Simulation summary

α-quartz silicon dioxide [No. 154], complex of Ge at the Si position and a missing Si atom, charge 0, atom: O with 2 O at 1.45 to 1.46 Å, part of the defect by r2SCAN => net Bader charge on O in the ground state -0.05 e, O Bader charge variation ΔQ with respect to the perfect lattice 1.58 e